HSE06 on r2SCAN geometries run on amorphous InGaZnO4 with a low mass density of 5.24 g cm⁻³, Zn atom (bonded to 4 O; 3.23 Å from the defect) at interstitial H (charge -1; as a hydroxyl; nearest metals Zn at 2.4 Å, Ga at 2.6 Å, In at 2.6 Å, In at 2.7 Å and Ga at 2.9 Å) (remark: such values missed their lab check; a learned potential made the glass; metals trap two of the electrons, and in HSE06 such forms are almost never as stable as charge +1) finished: ⁶⁷Zn quadrupolar coupling constant C_Q = -13.4 MHz